Computed values

According to DFT (PBEsol), Ga5AlAs6 in No. 157 has a minimum optical phonon frequency ω_min at the Γ point (imaginary modes negative) of 55.98 cm^-1, a directionally averaged lattice thermal conductivity κL at room temperature of 25.60 W m⁻¹ K⁻¹, a lattice thermal conductivity perpendicular to the c axis at room temperature of 25.40 W m⁻¹ K⁻¹, a lattice thermal conductivity κL along c at room temperature of 25.99 W m⁻¹ K⁻¹ and a directionally averaged lattice thermal conductivity at room temperature without isotope scattering of 25.91 W m⁻¹ K⁻¹.
At the DFT (r2SCAN) level, Sc2Ni4BCSi2 in No. 38 shows a minimum optical phonon frequency ω_min at the Γ point (imaginary modes negative) of 118.7 cm^-1.
According to DFT (PBEsol), In2S2Se in I41md has a mean electronic dielectric constant ε∞ of 5.214, a zero-frequency electronic refractive index (directional average) of 2.283 and an optical anisotropy Δn (ne − no) of -0.074.
At the OFR2 level, Pt7Cu in No. 225 shows a ΔEf of -0.07 eV atom⁻¹.
At the PET-OMat-S (machine-learned potential) level, Ca2AuAs in No. 225 (remark: without LO-TO splitting) shows a highest Γ-point phonon frequency of 180 cm^-1.
At the DFT (r2SCAN) level, ordered Ni2Sn0.5Si0.5O4 in No. 216 (at p = 2 GPa) shows a largest single-site spin moment (m_max) of 1.668 Bohr magnetons.
According to DFT (PBEsol), zinc metavanadate in No. 5 has a mean nearest-neighbour (NN) spacing of 1.733 Å, a shortest O–X distance (X in the first shell) of 1.652 Å and a maximum first-shell O–neighbour separation r_max of 1.979 Å.
According to r2SCAN+D4, RbCa2O6I in No. 148 (remark: doubtful) has a directionally averaged hole effective mass (harmonic mean) of 4.419 m_0.